First-principles data

gas-phase DEA reaction BCl2(NiPr2) + e⁻ → BCl(NiPr2)⁻ + Cl; r²SCAN-D4//ωB97X-D3(BJ) (remark: not checked against measurements); Eth (thermochemical, 0 K): 4.59 eV
gas-phase dissociative ionization e⁻ + MnCp(CO)2(OH2) → MnCp(CO)(OH2) + CO⁺ + 2 e⁻; PBE0-D3(BJ)//ωB97X-D3(BJ) (remark: not checked against measurements; the double hybrid and the other functionals disagree; a ground state's spin is unsure); Eth (thermochemical, 0 K): 15.24 eV
dissociative (e,2e) reaction of gas-phase ZrF4(NH3) leading to neutral ZrF3(NH3) and the F⁺ ion; CCSD(T)//ωB97X-D3(BJ) (remark: not checked against measurements); Eth (thermochemical, 0 K): 24.17 eV
gas-phase dissociative electron attachment e⁻ + MoCl5(thf) → MoCl4(thf)⁻ + Cl, thf: tetrahydrofuran; B2GP-PLYP-D3(BJ)//ωB97X-D3(BJ) (remark: not checked against measurements); Eth (thermochemical, 0 K): -0.48 eV
gas-phase dissociative ionization e⁻ + NbF5(NMe3) → NbF4(NMe3) + F⁺ + 2 e⁻; ωB97M-V//ωB97X-D3(BJ) (remark: not checked against measurements); Eth (thermochemical, 0 K): 22.72 eV
electron-attachment-induced N2 loss from gas-phase Cr(CO)5(N2) giving Cr(CO)5⁻; B2GP-PLYP-D3(BJ)//ωB97X-D3(BJ) (remark: not checked against measurements; spin-contaminated); Eth (thermochemical, 0 K): -0.69 eV
gas-phase ion-pair formation e⁻ + Ge(NMe2)3 → Ge(NMe2)2⁻ + NMe2⁺ (rearranged) + e⁻; ωB97M-V//ωB97X-D3(BJ) (remark: not checked against measurements); Eth (thermochemical, 0 K): 6.72 eV
gas-phase ion-pair formation e⁻ + Ta(NtBu)(NMe2)2 → Ta(NtBu)(NMe2)⁻ + NMe2⁺ (rearranged) + e⁻; B2GP-PLYP-D3(BJ)//ωB97X-D3(BJ) (remark: not checked against measurements); Eth (thermochemical, 0 K): 9.21 eV
gas-phase dissociative electron attachment e⁻ + Hf(iPr)(NMe2)3 → Hf(iPr)(NMe2)2⁻ + NMe2; PBE0-D3(BJ)//ωB97X-D3(BJ) (remark: not checked against measurements); Eth (thermochemical, 0 K): 3.94 eV
gas-phase ion-pair formation e⁻ + Al(OH)(Me-amd)2 → Al(Me-amd)2⁺ + OH⁻ + e⁻, Me-amd: N,N'-dimethylacetamidinato; r²SCAN-D4//ωB97X-D3(BJ) (remark: not checked against measurements); Eth (thermochemical, 0 K): 7.58 eV
non-attaching electron-impact ion-pair formation MoCl5(py) → MoCl5⁻ + pyridine⁺ in the gas phase, py: pyridine; ωB97M-V//ωB97X-D3(BJ) (remark: not checked against measurements); Eth (thermochemical, 0 K): 5.83 eV
gas-phase ion-pair formation e⁻ + ScH(NMe2)2 → Sc(NMe2)2⁺ + H⁻ + e⁻; CCSD(T)//ωB97X-D3(BJ) (remark: not checked against measurements); Eth (thermochemical, 0 K): 7.87 eV
GeCl2(OSiH3)⁺ formation from gas-phase GeCl3(OSiH3) (e⁻ + GeCl3(OSiH3) → GeCl2(OSiH3)⁺ + Cl + 2e⁻); CCSD(T)//ωB97X-D3(BJ) (remark: not checked against measurements); Eth (thermochemical, 0 K): 11.97 eV
gas-phase dissociative ionization e⁻ + BMe2(acac) → BMe(acac) + CH3⁺ + 2 e⁻, acac: acetylacetonato; ωB97M-V//ωB97X-D3(BJ) (remark: not checked against measurements); Eth (thermochemical, 0 K): 12.04 eV
gas-phase dissociative ionization e⁻ + CrO2(NMe2)2 → CrO(NMe2)2 + O⁺ + 2 e⁻; B2GP-PLYP-D3(BJ)//ωB97X-D3(BJ) (remark: not checked against measurements; the double hybrid and the other functionals disagree; spin-contaminated); Eth (thermochemical, 0 K): 20.42 eV
the gas-phase dissociative ionization e⁻ + NbF4(NEtMe) → NbF3(NEtMe)⁺ + F + 2 e⁻; PBE0-D3(BJ)//ωB97X-D3(BJ) (remark: not checked against measurements); Eth (thermochemical, 0 K): 11.93 eV
gas-phase dipolar dissociation e⁻ + Nb(tBu)F4 → NbF4⁻ + tBu⁺ + e⁻; r²SCAN-D4//ωB97X-D3(BJ) (remark: not checked against measurements); Eth (thermochemical, 0 K): 7.42 eV
gas-phase dissociative ionization e⁻ + SbMe2(NEt2) → SbMe(NEt2)⁺ + CH3 + 2 e⁻; CCSD(T)//ωB97X-D3(BJ) (remark: not checked against measurements); Eth (thermochemical, 0 K): 8.61 eV
the gas-phase dissociative electron attachment e⁻ + NbCl4(OtBu) → NbCl4⁻ + OtBu; r²SCAN-D4//ωB97X-D3(BJ) (remark: not checked against measurements); Eth (thermochemical, 0 K): 1.04 eV
the gas-phase dissociative electron attachment e⁻ + Sn(Me-amd)2 → Sn(Me-amd) + Me-amd⁻, Me-amd: N,N'-dimethylacetamidinato; PBE0-D3(BJ)//ωB97X-D3(BJ) (remark: not checked against measurements); Eth (thermochemical, 0 K): 1.40 eV
gas-phase ion-pair formation e⁻ + SnMe3Et → SnMe2Et⁺ + CH3⁻ + e⁻; CCSD(T)//ωB97X-D3(BJ) (remark: not checked against measurements); Eth (thermochemical, 0 K): 9.24 eV
gas-phase dissociative electron capture by [NbCl5(py)] producing Cl⁻ and neutral [NbCl4(py)], py: pyridine; PBE0-D3(BJ)//ωB97X-D3(BJ) (remark: not checked against measurements); Eth (thermochemical, 0 K): -0.58 eV
gas-phase dissociative electron attachment e⁻ + SiF3(hmds) → SiF2(hmds)⁻ + F, hmds: bis(trimethylsilyl)amido; r²SCAN-D4//ωB97X-D3(BJ) (remark: not checked against measurements); Eth (thermochemical, 0 K): 5.12 eV
gas-phase ion-pair formation e⁻ + Zr(NMe2)(OH)2 → Zr(OH)2⁻ + NMe2⁺ (rearranged) + e⁻; r²SCAN-D4//ωB97X-D3(BJ) (remark: not checked against measurements); Eth (thermochemical, 0 K): 9.45 eV
gas-phase dissociative ionization e⁻ + Sn(OH)(iPr-amd) → Sn(OH)⁺ + iPr-amd + 2 e⁻, iPr-amd: N,N'-diisopropylacetamidinato; B2GP-PLYP-D3(BJ)//ωB97X-D3(BJ) (remark: not checked against measurements); Eth (thermochemical, 0 K): 10.44 eV
gas-phase dissociative electron attachment e⁻ + NiH(iPr-amd) → Ni(iPr-amd) + H⁻, iPr-amd: N,N'-diisopropylacetamidinato; B2GP-PLYP-D3(BJ)//ωB97X-D3(BJ) (remark: not checked against measurements); Eth (thermochemical, 0 K): 1.54 eV
electron-impact appearance of BBr3⁺ from gaseous BBr3(thf), with neutral THF and 2 e⁻ as co-products, thf: tetrahydrofuran; CCSD(T)//ωB97X-D3(BJ) (remark: not checked against measurements); Eth (thermochemical, 0 K): 11.35 eV
gas-phase dissociative electron attachment e⁻ + FeCpMe(CO)2 → FeCp(CO)2⁻ + CH3; B2GP-PLYP-D3(BJ)//ωB97X-D3(BJ) (remark: not checked against measurements; the double hybrid and the other functionals disagree); Eth (thermochemical, 0 K): -0.64 eV
gas-phase dissociative electron attachment e⁻ + SiF2(OSiMe3) → SiF(OSiMe3) + F⁻; CCSD(T)//ωB97X-D3(BJ) (remark: not checked against measurements); Eth (thermochemical, 0 K): 1.23 eV
gas-phase DEA reaction MoCl5(OH) + e⁻ → MoCl4(OH)⁻ + Cl; CCSD(T)//ωB97X-D3(BJ) (remark: not checked against measurements; a large triples correction); Eth (thermochemical, 0 K): -2.72 eV
gas-phase dissociative electron attachment e⁻ + PdCpH → PdH + Cp⁻; PBE0-D3(BJ)//ωB97X-D3(BJ) (remark: not checked against measurements); Eth (thermochemical, 0 K): 0.21 eV
gas-phase ion-pair formation e⁻ + Co(iPr-amd)2 → Co(iPr-amd)⁺ + iPr-amd⁻ + e⁻, iPr-amd: N,N'-diisopropylacetamidinato; r²SCAN-D4//ωB97X-D3(BJ) (remark: not checked against measurements); Eth (thermochemical, 0 K): 8.05 eV